crystal  system  functional  remark  A_iso(²⁵Mg) [MHz]  dipolar hyperfine constant b(²⁵Mg) with A∥ = a + 2b [MHz]
beta-trisilicon tetranitride  (V(N) + Mg(Si)) complex, charge -2, spin 1/2, on the N site with 3 Si at a mean 1.73 Å, about Cs symmetry, nucleus: Mg with 3 N at 1.99 to 2.00 Å, part of the defect, 2.72 Å from the atom with the most spin  DD-PBE0 on HSE06 geometries  the isotropic part lacks core polarization  1.70  -1.09